Calculated properties

Calculations on MgCd2S3 (Cmc21, orthorhombic) with r²SCAN+rVV10 yield a volume of 24 Å³/atom.